monoclinic PdRu2O4 in Pm was studied in r²SCAN, where its magnetic moment equals 0.02 μB/atom.

Within r2SCAN+U, tetragonal Cu3Co9O16 in P-4 is found to have a magnetic moment of 0.07 μB/atom.

Within PBEsol, tetragonal LaCuAl3 in I4mm is found to have a magnetic moment of 0.00 μB/atom.

Within r²SCAN, Ca5La3Ni2Ti4N12 in Amm2 (remark: the magnetic order is undecided) is found to have a magnetic moment of 0.04 μB/atom.

cubic SrO in Pa-3 was studied in r²SCAN, where its magnetic moment equals 0.00 μB/atom.

Within r²SCAN, orthorhombic WMo2N3 in Amm2 is found to have a magnetic moment of 0.00 μB/atom.

Within r2SCAN+rVV10, monoclinic ScCoNi3As4 in P2_1/m is found to have a magnetic moment of 0.00 μB/atom.

Within r²SCAN, GeRuSiO6 in P-31m (remark: the magnetic order is undecided) is found to have a magnetic moment of 0.00 μB/atom.

Within r2SCAN+rVV10, tetragonal KMnAs in P4/nmm is found to have a magnetic moment of 0.00 μB/atom.

orthorhombic Au5SbS4 in Cmc2_1 was studied in r2SCAN+rVV10, where its magnetic moment equals 0.00 μB/atom.

Within r²SCAN, monoclinic Sr2O(SO4) in C2/m is found to have a magnetic moment of 0.00 μB/atom.

Fe3GaO6 in C2/c was studied in HSE06, where its magnetic moment equals 0.25 μB/atom.

Within r²SCAN, rhombohedral HfSnN2 in R3m is found to have a magnetic moment of 0.00 μB/atom.

Within r2SCAN+U, tetragonal Ti6VTc3O20 in I4_1md is found to have a magnetic moment of 0.13 μB/atom.

NiHf2N2 in I4/mmm was studied in r²SCAN, where its magnetic moment equals 0.00 μB/atom.

Within r2SCAN+rVV10, NbCo2 in I4/mmm is found to have a magnetic moment of 0.00 μB/atom.

orthorhombic Pd2SnBi2 in Pnma was studied in r2SCAN+rVV10, where its magnetic moment equals 0.00 μB/atom.

orthorhombic Sc3RhB2 in Pmmm was studied in r²SCAN (remark: the magnetic order is undecided), where its magnetic moment equals 0.00 μB/atom.

hexagonal RbBeSb in P-6m2 was studied in r²SCAN, where its magnetic moment equals 0.00 μB/atom.

Within r²SCAN, tetragonal Cu2MgSiSe4 in I-4 is found to have a magnetic moment of 0.00 μB/atom.

Within r2SCAN+rVV10, monoclinic InHfTe3 in C2/m is found to have a magnetic moment of 0.00 μB/atom.

hexagonal Mn2FeB6 in P6_3/mmc was studied in r²SCAN (remark: the magnetic order is undecided), where its magnetic moment equals 0.00 μB/atom.

Co in Im-3m was studied in r²SCAN, where its magnetic moment equals 1.92 μB/atom. In the lab, Co (Im-3m) shows a saturation moment per atom of 1.41 μB (bcc).

Within PBEsol, rhombohedral Ca9Nb7O24 in R-3 is found to have a magnetic moment of 0.00 μB/atom.

Within r²SCAN, orthorhombic CsMnIrH6 in P2_12_12_1 is found to have a magnetic moment of 0.00 μB/atom.

tetragonal Sr2LaGaS5 in I4/mcm was studied in r²SCAN, where its magnetic moment equals 0.00 μB/atom.

monoclinic Sr4ZnO5 in P2_1 was studied in r²SCAN, where its magnetic moment equals 0.00 μB/atom.

orthorhombic LiGdHfO4 in Pnnm was studied in r2SCAN+rVV10 (remark: the magnetic order is undecided), where its magnetic moment equals 0.00 μB/atom.

orthorhombic AgGaSiO5 in Pnnm was studied in r²SCAN, where its magnetic moment equals 0.00 μB/atom.

rhombohedral Ra2Sb2Te3 in R-3m was studied in rev-vdW-DF2, where its magnetic moment equals 0.00 μB/atom.

Within HSE06, MnVSiO5 in Cc is found to have a magnetic moment of 0.00 μB/atom.

Within r²SCAN, cubic Y3AcAu4Sn4 in P-43m is found to have a magnetic moment of 0.00 μB/atom.